Computed values

Calculations on Ta solute in cubic zirconium monocarbide in Fm-3m (Δμ_i ≤ 0 and vacancy E_f ≥ 0 as the only bounds on the rich limits, no limits from other compounds) with optB86b-vdW on r2SCAN geometries (remark: the same calculation in r2SCAN missed its lab check; this route is in doubt) yield an equilibrium activation energy Q for diffusion via Zr vacancies in the Zr-rich limit, measured from its lowest-energy site of 12.95 eV and an activation energy for Zr-vacancy-mediated diffusion at equilibrium under C-rich conditions, referenced to the most stable site of 11.76 eV.